First-principles data

Q: What does r²SCAN give for BaSrTa₂O₇ (space group Immm, no. 71)?
A: The average vibrational frequency of the barium atoms is 99 cm^-1, the average vibrational frequency of the strontium atoms is 137 cm^-1, the average vibrational frequency of the tantalum atoms is 182 cm^-1 and the average vibrational frequency of the oxygen atoms is 419 cm^-1.

In experiments on MnO (Fm-3m), the Debye temperature is 525.7 K (298 K, from elastic constants). In experiments on MnO (rocksalt, Fm-3m), the zone-centre LO phonon is 552 cm⁻¹ (298 K, IR reflectance).
Task: estimate the r2SCAN+U result for wurtzite manganese monoxide.
Answer: upper limit of the phonon spectrum 541 cm^-1, highest longitudinal-optic mode frequency at the Brillouin zone centre 541 cm^-1, mean vibrational frequency 294 cm^-1, Debye characteristic temperature from the first moment of the phonon spectrum 565 K, largest gap in the vibrational density of states (VDOS) 113 cm^-1 and phonon zero-point energy EZP 54.8 meV atom⁻¹